## Si substituting for Co at the coincidence interface of B20 CoSi(001) with Ta-terminated WC-type TaN(0001), one antisite atom per 1.54 nm², matched at 8:21 surface cells, rotated by 0°, TaN strained by -0.5% and -1.5%
DFT (PBEsol) results
remark: not checked against measurements; an idealized interface, with no sites tried inside the TaN; the interface was relaxed in a higher electronic state
impurity segregation energy at the most favourable site with respect to a substitutional lattice site in bulk CoSi (negative = exothermic): -1.62 eV